Task: estimate the r2SCAN meta-GGA result for orthorhombic O₆RbSe₂Y (Pnma, orthorhombic).
Answer: lattice thermal conductivity along a at 300 K by the Boltzmann equation in r2SCAN 0.70 W/(m K), lattice thermal conductivity along b at 300 K by the Boltzmann equation in r2SCAN 1.78 W/(m K), lattice thermal conductivity along c at 300 K by the Boltzmann equation in r2SCAN 0.94 W/(m K), free path beyond which half of the heat is carried at 300 K by the Boltzmann equation in r2SCAN 12.5 nm, mean lattice thermal conductivity with one isotope of each element at 300 K by the Boltzmann equation in r2SCAN 1.15 W/(m K) and share of the heat-carrying phonons' scattering that is by four-phonon collisions at 300 K by the Boltzmann equation in r2SCAN 28.0 %

Task: estimate the r2SCAN+rVV10 result for a (101̄7)-oriented rhombohedral Pb₄SnTe₅ surface (R3̄m, rhombohedral).
Answer: surface energy 0.4 J/m2

Task: estimate the HSE06+D3 result for orthorhombic Dy₂Se₃ (Pnma, orthorhombic) (remark: 4f levels left out).
Answer: computed band gap 0.8 eV

Task: estimate the r2SCAN+U result for monoclinic Ba₂CuO₈P₂ (C2/m, monoclinic).
Answer: bulk modulus 68 GPa